Simulation summary

At the GGA-PBE level, a neutral oxygen-site vacancy (V_{O}) (3-fold site) in ferroelectric orthorhombic ZrO₂ (supercell of 24 atoms, under oxygen-rich conditions) (remark: doubtful: it includes the strain energy of another functional's geometry) shows an energy of formation of 6.01 eV.
According to PET-MAD-S 1.6 (machine-learned potential), a neutral Te-on-S antisite in Cd4SSeTe2 in Pm (32-atom cell, from the pure elements) has an energy of formation of 0.33 eV.
According to GGA-PBEsol, neutral interstitial nitrogen (Nᵢ) in rock salt NbC (supercell of 54 atoms, under carbon-rich conditions) (remark: doubtful) has an energy of formation of 3.36 eV.
According to GGA-PBE, a neutral oxygen-site vacancy (V_{O}) (site 3 of 4) in monoclinic LaTaO₄ (24 atoms per supercell, pure elements as reference) has an energy of formation of 6.31 eV.
At the PET-MAD-S 1.6 (machine-learned potential) level, neutral antisite magnesium on the gallium sublattice (Mg_{Ga}) in MgGa₃ in P6₃/mmc (supercell of 24 atoms, under magnesium-rich conditions) shows an energy of formation of -0.51 eV.
According to GGA-PBE, a neutral single vacancy (V_{Sn}) in diamond cubic Sn (32 atoms per supercell, pure elements as reference) (remark: doubtful: it includes the strain energy of another functional's geometry) has an energy of formation of 1.46 eV. Experiment gives Sn (β, I41/amd) a vacancy formation energy of 0.51 eV.
At the GGA-PBE level, neutral antisite tungsten on the molybdenum sublattice (W_{Mo}) (site 2 of 3) in WMoSi₄ in P2 (36 atoms per supercell, pure elements as reference) (remark: doubtful: it includes the strain energy of another functional's geometry) shows an energy of formation of 0.70 eV.
According to GGA-PBEsol, neutral antisite carbon on the silicon sublattice (C_{Si}) (site 3 of 4) in SnSi₄C₅ in R3m (40 atoms per supercell, pure elements as reference) has an energy of formation of 4.45 eV.